Computed values

Crystal; System; Functional; Remark; Ns↑ − Ns↓ in the atom's PAW sphere [electrons]; Atomic p spin population (PAW sphere) [electrons]; d component of the site-projected spin magnetisation (PAW sphere) [electrons]
reduced-density amorphous InGaZnO4 (ρ = 5.53 g cm⁻³); "In atom (neighbours O at 2.08, 2.09, 2.12, 2.16 and 2.18 Å; nearest metal Zn at 2.94 Å; 5.31 Å from the defect) at an O vacancy (charge +1; the missing O was bonded to 3 In and 1 Zn; nearest metals In at 1.9 Å, Zn at 2.2 Å, In at 2.5 Å, In at 2.8 Å and In at 2.9 Å)"; r2SCAN; "a learned potential made the glass; this form is never the stable one in HSE06"; 0.005; 0.003; 0.001